DFT results

Task: estimate the r2SCAN+rVV10 result for the reaction Ru(tmm)(CO)3 → Ru(tmm)(CO)2* + CO* (Ru(tmm)(CO)3 = tricarbonyl(trimethylenemethane)ruthenium) at a full inhibitor layer of benzaldehyde (bound by benzaldehyde → C7H5O* + ½ H2; 2.5 per nm²), less one molecule per cell, on bare Ru(0001) (1.57 nm² cell) (remark: the inhibitors move aside, over an unknown barrier).
Answer: q<sub>Bader</sub> of the reacting C atom at the transition state 0.53 e